Calculated properties

compound & symmetry & case & method & remark & result \\
\hline
La2MnFeO6 & #148 & - & PBE & - & density of states within about 0.2 eV of the Fermi level 0.331 states/eV per atom; spin polarisation near the Fermi level -99.93 %; largest spin moment on one atom 3.456 μB \\
fluorite-type GeO2 & - & - & rSCAN & doubtful & density of states within about 0.2 eV of the Fermi level 0.024 states/eV per atom \\
SnSi6C3 & #8 & at 3 GPa & GFN1-xTB (tight binding) & - & density of states within about 0.2 eV of the Fermi level 0.324 states/eV per atom \\
Cs2AuPI6 & #123 & - & LDA & doubtful & density of states within about 0.2 eV of the Fermi level 0.316 states/eV per atom \\
TiNiSi2 & #123 & biaxially strained by +2% in the (001) plane, cell otherwise fixed & PBE & - & density of states within about 0.2 eV of the Fermi level 0.494 states/eV per atom; mean Fermi velocity 4.168 10⁵ m/s; energy relative to the unstrained cell 10.76 meV/atom; mean in-plane stress, positive in tension 6.485 GPa \\
Cs & #229 & (111) in-plane biaxial strain of +1.5% & LDA & - & density of states within about 0.2 eV of the Fermi level 1.270 states/eV per atom; mean Fermi velocity 5.353 10⁵ m/s \\
ordered CuS0.5Se0.5 & #187 & - & PBE+U & - & density of states within about 0.2 eV of the Fermi level 0.644 states/eV per atom; mean Fermi velocity 5.206 10⁵ m/s \\
MoTiN2 & #123 & - & PBE & doubtful & density of states within about 0.2 eV of the Fermi level 0.591 states/eV per atom \\
GeSi3C3Sn & #160 & uniaxial strain ∥ [1-100]: -0.5% & GFN1-xTB (tight binding) & - & density of states within about 0.2 eV of the Fermi level 0.114 states/eV per atom \\
NbSTe & #160 & - & r²SCAN+rVV10 & - & density of states within about 0.2 eV of the Fermi level 0.983 states/eV per atom; mean Fermi velocity 2.075 10⁵ m/s \\
TaWTi & #156 & - & PBE & - & density of states within about 0.2 eV of the Fermi level 1.291 states/eV per atom; mean Fermi velocity 2.965 10⁵ m/s \\
PtNiSi2 & #31 & uniaxial strain ∥ [010]: -0.5% & LAK & - & density of states within about 0.2 eV of the Fermi level 0.247 states/eV per atom \\